Computed values

Calculations on the La-Ti pair ($\mathrm{La_{Zr}}$–$\mathrm{Ti_{Hf}}$) in ordered Hf$_{0.5}$Zr$_{0.5}$O$_2$ in Pc, monoclinic (polar orthorhombic phase, Hf and Zr in alternate (001) planes, charge -1, atom: Ti with 7 O at 1.85 to 2.42 Å, part of the defect) with PBEsol ΔSCF on r2SCAN geometries (remark: such values missed their lab check, which had only other elements) yield a Ti 2p core-level binding energy shift relative to substitutional Ti on the Hf site in charge state 0 of -0.31 eV.

With LAK on r2SCAN geometries, we obtain for an In atom (bonded to 6 O at 2.04 to 2.59 Å) in amorphous In-Ga oxide (In:Ga = 1:1) (defect-free, quenched sample 5) (remark: such values missed their lab check, which had only other elements; a learned potential made the glass; the sign means little, as η is near 1) a ¹¹⁵In nuclear quadrupole coupling constant (C_Q) of -305 MHz.

With HSE06 on r2SCAN geometries, we obtain for a Ga atom (bonded to 4 O; 3.88 Å from the defect) at an O vacancy holding two H (charge 0; as two H on metals; the missing O was bonded to 1 In and 2 Ga; nearest metals Ga at 2.0 Å, Ga at 2.2 Å, In at 2.3 Å, Ga at 2.8 Å and Ga at 3.5 Å) in amorphous In-Ga mixed oxide with a molar In-to-Ga ratio of 1:2 (remark: such values missed their lab check; a learned potential made the glass) a gallium-71 quadrupolar coupling C_Q of 11.5 MHz.

Calculations on near-interface O interstitial in the m-HfO$_2$(001)/a-SiO$_2$ stack (d = 5.2 Å into a-SiO$_2$ (interface 2), coordination 1 O + 2 Si for charge +1 and 2 Si for charge -2) with DFT-HSE06 (remark: one site in one model; the defect moves or rebonds away from this site; not converged with the cell's size; this method missed its lab check; includes rebonding) yield a ΔQ (0/-2) of 14.7 amu^½ Å.

Calculations on a shorted capacitor of polar (Pca21) Hf0.5Zr0.5O2 (001) between RuAl(110) electrodes (8 cation planes thick, ordered alloy, CsCl-type RuAl strained to fit the film, abrupt single-domain model, polarization counted from cubic fluorite, with 1 O added for each outermost cation at its top interface, polarized toward the top interface, at the interface that the polarization points toward) with r2SCAN+rVV10 (remark: not checked against measurements; the film reconstructed here) yield a density of atomic contacts across the interface between film-side Zr and electrode-side Ru of 6.3 per nm², a shortest Zr(film)–Ru(electrode) distance of 2.95 Å, an average contact length d$_{avg}$ from zirconium in the film to ruthenium in the electrode of 3.31 Å, a density of atomic contacts across the interface between film-side Hf and electrode-side Al of 5.0 per nm², a shortest Hf(film)–Al(electrode) distance of 2.95 Å and an average contact length d$_{avg}$ from hafnium in the film to aluminum in the electrode of 3.06 Å.

Calculations on C on Si's site next to Hf on Si's site in β-Si3N4 in P63/m (net spin 1 μB at charge +1 and 0 μB at charge 0, in a metastable form at charge 0) with DFT-r2SCAN yield a ΔQ (+1/0) of 1.94 amu^½ Å and a largest single-atom relaxation between charge states +1 and 0 of 0.22 Å.

With G0W0@ωB97X-D3(BJ)//ωB97X-D3(BJ), we obtain for gaseous InH(NEtMe) (name: (ethylmethylamido)hydridoindium) (remark: not checked against measurements) a binding energy of occupied level 13 counted down from the HOMO, degenerate levels counted once of 19.2 eV, a binding energy of occupied level 14 counted down from the HOMO, degenerate levels counted once of 21.2 eV, a binding energy of occupied level 15 counted down from the HOMO, degenerate levels counted once of 23.9 eV, a binding energy of occupied level 16 counted down from the HOMO, degenerate levels counted once of 24.2 eV, a binding energy of occupied level 17 counted down from the HOMO, degenerate levels counted once of 24.2 eV and a binding energy of occupied level 18 counted down from the HOMO, degenerate levels counted once of 27.1 eV.

Calculations on the Ca-vacancy pair ($\mathrm{Ca_{Al}}$–$\mathrm{V_{N}}$) in w-AlN (overall spin moment 1 μB when the defect charge is +1, 0 μB when it is 0) with HSE06 + one-dimensional multiphonon theory (remark: such values missed their lab check badly, and real capture can be far faster) yield a hole-capture cross section of the 0 charge state at 300 K, direct multiphonon process of 4.9e-16 cm², a hole-capture cross section of the 0 charge state at 150 K, direct multiphonon process of 4.7e-16 cm², a hole-capture cross section of the 0 charge state at 450 K, direct multiphonon process of 5.7e-16 cm², a direct multiphonon hole capture coefficient at 300 K for the defect in charge state 0 of 4.6e-09 cm³/s and an E$_a$ of the hole-capture cross-section σ$_p$(T) around 300 K (initial charge state q = 0) of 0.01 eV.

Calculations on surface decomposition of COOH* to CO$_2$* + H* on the Al termination of NiAl(100) with r2SCAN+rVV10//rev-vdW-DF2 (remark: the same calculation in rev-vdW-DF2 missed its lab check) yield an activation barrier relative to the adsorbed reactant of 0.80 eV.

With RPBE//rev-vdW-DF2, we obtain for the reaction (Cp)* → cyclo[CCHCHCHCH]* + H* on Al-terminated RuAl(100) precovered with 3.7 I per nm² (cell cross-section 1.07 nm^2) an activation barrier relative to the adsorbed reactant of 2.14 eV, a reverse activation barrier from the separately adsorbed products of 1.42 eV and a transition-state energy relative to that on the clean surface, both referenced to the gas phase of 1.14 eV.

Calculations on the band of the Cu-O stretch of O bonded to three Cu and Hf (mixed with the antisymmetric Hf-O stretch of O bonded to three Cu and Hf; the lower in wavenumber of 2 such; one mode per cell) at the reacting site after the step HfCl4 → HfCl3* + Cl* on uncovered Cu$_2$O(111) (supercell cross-section 1.2 nm²) with rev-vdW-DF2 (remark: another termination may be more stable; the product may have lower forms) yield an average length of the stretching bonds of 1.909 Å.

With binary-encounter-Bethe (BEB) theory on G0W0 levels//ωB97X-D3(BJ), we obtain for gaseous SiH3I (name: iodosilane) (remark: not checked against measurements) a k$_{iz}$ (Maxwellian, T$_e$ = 2 eV) of 4.1e-16 m³/s, a k$_{iz}$ (Maxwellian, T$_e$ = 3 eV) of 3.2e-15 m³/s, a k$_{iz}$ (Maxwellian, T$_e$ = 5 eV) of 1.9e-14 m³/s and a k$_{iz}$ (Maxwellian, T$_e$ = 10 eV) of 8.7e-14 m³/s.

With DFT-PBEsol, we obtain for the band of the rock of CH3 bonded to N (mixed with the antisymmetric N-C stretch of CH3 bonded to N; the 4th highest in wavenumber of 4 such; one mode per cell) at the reacting site after the step SiMe3(NMe2) → SiMe3* + NMe2* on bare (100)-oriented Cu (supercell cross-section 1.0 nm²) (remark: not checked against measurements; the product may have lower forms) an I$_{IR}$ per cell (E ⊥ surface) of 0.0 km/mol.

With DFT-r2SCAN, we obtain for a Ga atom (bonded to 4 O; 2.73 Å from the defect) at interstitial H (charge -1; as a hydroxyl; nearest metals Ga at 2.4 Å, Zn at 2.5 Å, Zn at 2.5 Å, Ga at 2.6 Å and Ga at 2.7 Å) in amorphous Ga-Zn mixed oxide with a molar Ga-to-Zn ratio of 5:1 (remark: such values missed their lab check; a learned potential made the glass; metals trap two of the electrons; includes a lasting rearrangement of the glass) a gallium-71 quadrupolar coupling C_Q of 14.4 MHz and a quadrupole asymmetry parameter η of 0.16.

With PBEsol on rescaled r2SCAN geometries, we obtain for an additional Ar atom in a-Ti$_{35}$Al$_{15}$N$_{50}$ (in one cell, at the highest saddle of the easiest endless path, with nearby atoms Ti 2.20, Al 2.32, Ti 2.33, N 2.41 Å away, without zero-point energy) (remark: not checked against measurements; for H in metallic glasses such barriers are mostly above the measured ones; a learned potential made the glass) a Q$_{perm}$ per atom, from Ar gas of 7.21 eV.

Calculations on the Al-Mg pair ($\mathrm{Al_{Si}}$–$\mathrm{Mg_{Si}}$) in 4H-SiC (ground-state configuration in each charge state) with DFT-HSE06 (remark: the pair may not be bound; not checked against measurements) yield a defect relaxation volume in charge state -2 at E$_F$ = E$_{VBM}$ of 11.6 Å^3, a relaxation volume for q = -2, E$_F$ at the CBM of 10.9 Å^3, a biaxial strain coefficient of the formation energy ((001) plane, tensile strain positive) in charge state -2, Fermi energy at the valence-band maximum of -258 meV/%, a dE_f/dε for uniaxial stress ∥ [100] (ε > 0 in tension, q = -2, E$_F$ = E$_{VBM}$, min. over orientations) of -126 meV/% and a formation energy change per unit tensile strain under [100] uniaxial stress, highest value over orientations, q = -2, E$_F$ at the valence band maximum of -90 meV/%.

With DFT-r2SCAN, we obtain for an O atom (bonded to 3 In and 1 Ga; 3.55 Å from the defect) at interstitial H (charge -1; as a hydroxyl; nearest metals In at 2.4 Å, In at 2.5 Å, In at 2.5 Å, In at 2.9 Å and Ga at 3.2 Å) in amorphous In-Ga mixed oxide with a molar In-to-Ga ratio of 2:1 (remark: not checked against measurements; a learned potential made the glass; it may ionize in a larger cell; metals trap two of the electrons, and in HSE06 such forms are almost never as stable as charge +1; includes a lasting rearrangement of the glass; without the cell's charged background, about 0.2 eV higher per unit of positive charge; with the core hole its sign may differ) an initial-state O 1s core-level shift (CLS) from the mean O binding energy in the defect-free film of 0.02 eV and an O 1s binding energy shift without final-state effects, relative to the same atom in the absence of the defect of 0.00 eV.

Calculations on the band of the Si-O stretch of OH bonded to Hf and Si (one mode per cell) at the reacting site before the step O-HfCl3* + H2Se → O-HfCl2(SeH)* + HCl (earlier: HfCl4 binds at O-H and loses Cl as HCl) on α-cristobalite SiO$_2$(101) slab bearing 4.9 single silanols (≡Si-OH) per square nanometer of surface (supercell cross-section 1.6 nm²) with r2SCAN+rVV10 yield an average length of the stretching bonds of 1.675 Å and a Cartesian interatomic force constant along the bond of 18.7 eV/Å².

With DFT-HSE06, we obtain for the B-Ti pair ($\mathrm{B_{Mg}}$–$\mathrm{Ti_{Mg}}$) in rock salt MgO (charge +2, spin 1/2, about C1 symmetry, nucleus: Ti with 6 O at 1.97 to 2.15 Å, part of the defect and with the most spin) (remark: transition-metal guests' couplings missed their lab check; much of the isotropic part may be the PAW potential's error; the orbital term is left out, and may be large) a ⁴⁷Ti isotropic hyperfine coupling constant of 43.9 MHz.

Calculations on Al on Ga's site next to Si on Ga's site in wurtzite GaN in P63mc (charge +1, Cs symmetry, local vibrational mode: the 8th highest of 9 found about its light atoms, in a phonon gap) with DFT-r2SCAN (remark: its lab check passed, but had no case like this; further local modes may be missing) yield a harmonic wavenumber of 390 cm^-1 and a harmonic wavenumber for ²⁸Si → ³⁰Si isotopic substitution at the Si atom of the defect of 388 cm^-1.

Calculations on the homogeneous gas-phase protolytic reaction between Ga(CH$_3$)(NH$_2$)$_2$ and NH$_3$ producing Ga(NH$_2$)$_3$ and CH$_4$ with transition-state theory with Eckart tunneling on PBE0-D3(BJ)//ωB97X-D3(BJ) (remark: the same calculation in ωB97M-V missed its lab check on rates) yield a log₁₀ of the rate coefficient in cm³ molecule⁻¹ s⁻¹ at 100 °C in the high-pressure limit of -26.7, a log₁₀ of the rate coefficient in cm³ molecule⁻¹ s⁻¹ at 200 °C in the high-pressure limit of -24.1, a log₁₀ of the rate coefficient in cm³ molecule⁻¹ s⁻¹ at 300 °C in the high-pressure limit of -22.3 and a log₁₀ of the rate coefficient in cm³ molecule⁻¹ s⁻¹ at 400 °C in the high-pressure limit of -20.9.

With DFT-r2SCAN, we obtain for an O atom (bonded to 4 In; 2.83 Å from the defect) at an O vacancy (charge 0; the missing O was bonded to 3 In and 1 Ga; nearest metals In at 1.8 Å, In at 2.0 Å, Ga at 2.1 Å, In at 2.7 Å and Ga at 3.7 Å) in amorphous In-Ga mixed oxide with a molar In-to-Ga ratio of 3:1 (remark: such values missed their lab check; a learned potential made the glass; it may ionize in a larger cell) a ¹⁷O C_Q of 2.80 MHz and a quadrupole asymmetry parameter η of 0.62.

Calculations on vanadium (V, which isn't a vacancy) on In's site in bixbyite In2O3 in Ia-3 (charge 0, spin 1, on the In site with 6 O at a mean 2.19 Å, about C2 symmetry, nucleus: In with 6 O at 2.14 to 2.23 Å, 3.33 Å from the atom with the most spin, mean of 2 alike) with PBEsol on HSE06 geometries (remark: the sign means little, as η is near 1) yield a quadrupolar coupling constant C$_Q$ of ¹¹⁵In of 94.8 MHz.

Calculations on Se on O's site in beta-Ga2O3 in C2/m (threefold (two octahedral Ga neighbors) O site, charge +2, Se relaxed off the site, no free-carrier scattering, averaged over directions) with HSE06 (partly with r2SCAN force constants) + T-matrix and Boltzmann transport (remark: the same calculation in r2SCAN missed its lab check on dopants that give free carriers; the defect's scattering is probably a little low) yield a critical defect density n$_c$ for a 10% loss of lattice thermal conductivity (LTC) at 300 K of 2.6e+19 cm^-3 and a critical defect density n$_c$ for a 50% loss of lattice thermal conductivity (LTC) at 300 K of 4.1e+20 cm^-3.